DFT results

| Crystal | Space group | Case | Method | Remark | Result |
|---|---|---|---|---|---|
| Si (silicon) | Fd-3m, no. 227 | Sb_Si at the 60° perfect dislocation, Burgers vector 1/2⟨110⟩, line along ⟨110⟩, glide plane (111), core structure: glide set, with a 5/7 ring and its core atoms paired along the line, one defect per 15.4 Å of line | DFT-r2SCAN | this method missed its lab check | binding energy to the dislocation (positive if they attract, Fermi level 0.21 eV above the valence band) 0.50 eV; binding energy to the dislocation (positive if they attract, Fermi level 0.34 eV above the valence band) 0.50 eV |
| SiC (silicon carbide) | P6_3mc, no. 186 | Ni substituting for Si at the 30° Si-core basal Shockley partial, 4H polytype, Burgers vector 1/3⟨1-100⟩, line along ⟨11-20⟩, glide plane (0001), core structure: glide set, with its core atoms paired along the line, one defect per 12.3 Å of line | HSE06 on r²SCAN geometries | the same calculation in r2SCAN missed its lab check in Si | binding energy to the dislocation (positive if they attract, Fermi level 0.72 eV above the valence band) 2.33 eV; binding energy to the dislocation (positive if they attract, Fermi level 2.96 eV above the valence band) 0.85 eV |